Task: estimate the r²SCAN+rVV10 result for Ca2TmGaSe5 in Cmc21.
Answer: ΔE_f -1.8 eV/atom